Calculated properties

We ran RPBE on r²SCAN geometries on Pd_i diffusion in NiSi2 (space group Fm-3m, no. 225) (remark: not checked against measurements) and found that its migration barrier in all three dimensions is 1.40 eV and its transition-state solution energy of Pd, highest saddle, vs. elemental bulk Pd is 2.76 eV. We ran RPBE on diffusion of the pair of substitutional P and a vacancy on Rh sites along the Σ3 (112)[1-10] symmetric tilt grain boundary in CsCl-type RhAl (remark: not checked against measurements; a path might leave an antisite behind) and found that its Em along [1-10] is 2.84 eV, its Em along [11-1] is 3.14 eV, its lowest-direction migration energy relative to bulk is -0.25 eV and its migration barrier in the easiest direction minus the bulk's, plus the segregation energy is -1.79 eV. When Y migration by the vacancy mechanism in ScAl (space group Pm-3m) (on Sc's site, paired with a vacancy of Sc) is calculated with RPBE on r²SCAN geometries (remark: not checked against measurements; the whole cell distorts, so it may depend on the cell's size; an upper bound; activation energies built on it missed their lab check), the migration barrier in all three dimensions is 1.44 eV and the highest saddle-point energy for solute jumps, relative to the most stable solute–vacancy pair is 1.19 eV. When zirconium diffusing by the vacancy mechanism in OsAl (space group Pm-3m, no. 221) (substituting for Al, as a complex with a vacant Al site) is calculated with RPBE on r²SCAN geometries (remark: not checked against measurements; an upper bound; activation energies built on it missed their lab check), the migration barrier in all three dimensions is 3.76 eV and the highest saddle-point energy for solute jumps, relative to the most stable solute–vacancy pair is 3.76 eV. When Os_i diffusion in NbB2 (space group P6/mmm, no. 191) is calculated with PBEsol on r²SCAN geometries (remark: not checked against measurements), the migration barrier within the (001) plane is 3.74 eV, the upper bound on the 3D migration barrier is 4.10 eV, the transition-state solution energy of Os, highest saddle, vs. elemental bulk Os is 11.50 eV, the energy of the true interstitial relative to the lowest-energy configuration, in which it occupies a host site is 3.27 eV and the Em for the direct interstitial mechanism, solute never residing on a host site is 0.47 eV. When diffusion of the pair of substitutional Sn and a vacancy on Si sites in bulk C54 TiSi2 is calculated with RPBE (remark: not checked against measurements), the migration energy barrier is 0.83 eV. We ran HSE06 on vacancy-mediated chlorine diffusion on the oxygen sublattice in wurtzite BeO (path: the lowest for long-range travel within one plane, charge +3) (remark: the pair may not be bound; not checked against measurements) and found that its Em is 2.50 eV. We ran r2SCAN on Pd migration by the vacancy mechanism in TaSi2 (space group P6222) (on Si's site, paired with a vacancy of Si) (remark: not checked against measurements; activation energies built on it missed their lab check) and found that its Em along [001] is 0.82 eV, its upper bound on the 3D migration barrier is 1.19 eV and its highest saddle-point energy for solute jumps, relative to the most stable solute–vacancy pair is 0.65 eV. When diffusion of the pair of substitutional Sb and a vacancy on Si sites along the Σ5 (310)[001] symmetric tilt grain boundary in fluorite CoSi2 is calculated with RPBE (remark: not checked against measurements; a lower path may exist), the Em along [001] is 2.27 eV, the Em along [1-30] is 2.38 eV, the lowest-direction migration energy relative to bulk is 0.72 eV and the migration barrier in the easiest direction minus the bulk's, plus the segregation energy is -1.31 eV. We ran RPBE on diffusion of the pair of substitutional Cl and a vacancy on Cu sites along the Σ5 (310)[001] symmetric tilt grain boundary in θ-CuAl2 (remark: not checked against measurements; a lower path may exist) and found that its Em along [001] is 1.37 eV. We ran r2SCAN on diffusion of the pair of substitutional Ge and a vacancy on Ru sites in bulk CsCl-type RuAl (remark: not checked against measurements) and found that its migration energy barrier is 2.47 eV. We ran PBEsol on diffusion of the pair of substitutional Al and a vacancy on Ni sites along the (110) twin boundary in MnP-type NiSi (remark: not checked against measurements; a path might leave an antisite behind) and found that its Em along [001] is 2.21 eV, its Em along [1-10] is 2.21 eV, its lowest-direction migration energy relative to bulk is 0.03 eV and its migration barrier in the easiest direction minus the bulk's, plus the segregation energy is -0.98 eV. We ran PBEsol on r²SCAN geometries on Sn migration by the vacancy mechanism in TiTaN2 (space group I41/amd) (an ordered alloy, on N's site, paired with a vacancy of N) (remark: not checked against measurements; activation energies built on it missed their lab check) and found that its Em along [010] is 2.47 eV, its upper bound on the 3D migration barrier is 2.56 eV and its highest saddle-point energy for solute jumps, relative to the most stable solute–vacancy pair is 1.29 eV. When Ca_i diffusion in θ-Al2O3 (space group C2/m, no. 12) (path: the lowest for long-range travel along one line, charge +2) is calculated with r2SCAN (remark: not checked against measurements), the Em is 0.94 eV, the migration volume ΔVm = ∂Em/∂P is 3.4 Å³, the rate of change of the diffusion barrier with equibiaxial tensile strain in the (001) plane is -180 meV/% and the change in migration barrier per unit tensile strain, uniaxial stress along [100] is -137 meV/%. We ran r2SCAN on diffusion of the pair of substitutional Si and a vacancy on Ti sites along the Σ5 (001) twist grain boundary in rock-salt TiN (remark: not checked against measurements) and found that its Em along [310] is 2.22 eV, its Em along [-130] is 2.22 eV, its lowest-direction migration energy relative to bulk is -1.49 eV and its migration barrier in the easiest direction minus the bulk's, plus the segregation energy is -3.72 eV. When Sc migration by the vacancy mechanism in RuTi (space group Pm-3m) (on Ti's site, paired with a vacancy of Ti) is calculated with PBEsol on r²SCAN geometries (remark: not checked against measurements; an upper bound; activation energies built on it missed their lab check), the migration barrier in all three dimensions is 2.59 eV and the highest saddle-point energy for solute jumps, relative to the most stable solute–vacancy pair is 2.15 eV. We ran RPBE on r²SCAN geometries on titanium diffusing by the vacancy mechanism in Mo3Si (space group Pm-3n, no. 223) (substituting for Mo, as a complex with a vacant Mo site) (remark: not checked against measurements; activation energies built on it missed their lab check) and found that its migration barrier in all three dimensions is 2.95 eV and its highest saddle-point energy for solute jumps, relative to the most stable solute–vacancy pair is 2.79 eV. We ran r2SCAN on Pt migration by the vacancy mechanism in Ti2CN (space group I41/amd) (an ordered alloy, on Ti's site, paired with a vacancy of Ti) (remark: not checked against measurements; activation energies built on it missed their lab check) and found that its migration barrier in all three dimensions is 3.72 eV and its highest saddle-point energy for solute jumps, relative to the most stable solute–vacancy pair is 1.77 eV. When lanthanum diffusing by the vacancy mechanism in Mo3Al (space group Pm-3n, no. 223) (substituting for Mo, as a complex with a vacant Mo site) is calculated with PBEsol on r²SCAN geometries (remark: not checked against measurements; activation energies built on it missed their lab check), the Em along [010] is 5.17 eV, the upper bound on the 3D migration barrier is 5.44 eV and the highest saddle-point energy for solute jumps, relative to the most stable solute–vacancy pair is 5.17 eV. We ran RPBE on diffusion of the pair of substitutional P and a vacancy on Al sites in bulk Al3Sc (remark: the same calculation in r2SCAN missed its lab check) and found that its migration energy barrier is 1.08 eV. When Si_i diffusion in W2N (space group I41/amd, no. 141) is calculated with HSE06 on r²SCAN geometries (remark: not checked against measurements; the host's order may not be its lowest; a lower, disordered structure isn't counted; a hybrid on so coarse a k-mesh is unreliable in a metal), the migration barrier within the (001) plane is 1.74 eV. When Sn_i diffusion in V2AlC (space group P63/mmc, no. 194) is calculated with r2SCAN (remark: not checked against measurements), the migration barrier within the (001) plane is 1.37 eV, the upper bound on the 3D migration barrier is 8.07 eV and the transition-state solution energy of Sn, highest saddle, vs. elemental bulk Sn is 5.62 eV. We ran RPBE on vacancy-mediated palladium diffusion on the cobalt sublattice in hcp Co (space group P63/mmc, no. 194) (path: the lowest for long-range travel) and found that its Em is 0.89 eV. When tantalum diffusing by the vacancy mechanism in IrAl (space group Pm-3m, no. 221) (substituting for Al, as a complex with a vacant Al site) is calculated with r2SCAN (remark: not checked against measurements; the ideal crystal is unstable in this method; activation energies built on it missed their lab check), the migration barrier in all three dimensions is 4.04 eV and the highest saddle-point energy for solute jumps, relative to the most stable solute–vacancy pair is 4.04 eV.